DFT results

PBE run on Co1 Ni2 Ru1 Si8 (space group P4/mmm), point defect Co_i^0, 24-atom cell, from the pure elements finished: defect formation energy = -0.44 eV
PET-MAD-S 1.6 (machine-learned potential) run on Nb3Ir (space group Pm-3n), neutral Nb vacancy, 32-atom cell, Ir-rich finished: defect formation energy = 2.26 eV
r2SCAN run on Zr2RuC (space group P63/mmc), neutral Ru interstitial, 32-atom cell, from the pure elements (remark: doubtful: the cell's symmetry or starting geometry may have kept it from a lower structure) finished: defect formation energy = 0.98 eV
PET-OMat-S (machine-learned potential) run on Mo2 Se8 Ta1 W1 (space group Pmm2), point defect v_Mo^0 (site 1 of 2), 24-atom cell, from the pure elements (remark: doubtful: it includes the strain energy of another functional's geometry) finished: defect formation energy = 3.98 eV
PBEsol run on Ti5C2N3 (space group R-3m), neutral O interstitial, 40-atom cell, from the pure elements finished: defect formation energy = 2.25 eV
optB88-vdW run on ordered Sn0.5Ge0.5O2 (space group Pmn21), point defect v_O^0 (next to 3 Sn), 24-atom cell, from the pure elements (remark: doubtful: it includes the strain energy of another functional's geometry) finished: defect formation energy = 4.16 eV
MACE-MPA-0 (machine-learned potential) run on half-Heusler YPdSb (space group F-43m), neutral Pd interstitial, 24-atom cell, from the pure elements finished: defect formation energy = 0.34 eV
r2SCAN run on Fe6 Ni1 Pt1 (space group Fm-3m), point defect Fe_Ni^0, 32-atom cell, from the pure elements (remark: doubtful: it includes the strain energy of another functional's geometry) finished: defect formation energy = 0.29 eV
PBE run on PtCoO2 (space group R-3m), neutral Pt vacancy, 28-atom cell, from the pure elements finished: defect formation energy = 1.57 eV
PET-OMAD-S (machine-learned potential) run on AlB2-type TiB2, point defect H_i^0, 24-atom cell, Ti-rich finished: defect formation energy = 1.10 eV
MACE-MPA-0 (machine-learned potential) run on Al1 Ga1 O3 (space group R32), point defect v_Al^0, 40-atom cell, from the pure elements finished: defect formation energy = 11.83 eV
PBE+D3(BJ) run on chalcopyrite CdGeAs2 (space group I-42d), point defect As_Ge^0, 32-atom cell, from the pure elements (remark: doubtful: it includes the strain energy of another functional's geometry) finished: defect formation energy = 1.01 eV